* α-cristobalite SiO2(101) with 4.9 single silanols per nm², reaction O-SiMe(OMe)2* + H2O → O-SiMe(OH)(OMe)* + MeOH (co-reactant's ligand exchange; following O-H* + SiMe(OMe)3 → O-SiMe(OMe)2* + MeOH; the grafted Si is bonded to one O of the surface), 1.63 nm² cell: HSE06-D3(BJ)//r²SCAN+rVV10 with a ωB97M-V cluster correction (remark: not checked against measurements) ΔE_ads of the pre-reaction complex (negative when bound) -0.70 eV, overall reaction energy ΔE (isolated reactants → isolated products) 0.12 eV, net energy change for adsorption plus surface reaction, starting from separated reactants and excluding product desorption -0.68 eV, desorption energy of the gas-phase product 0.80 eV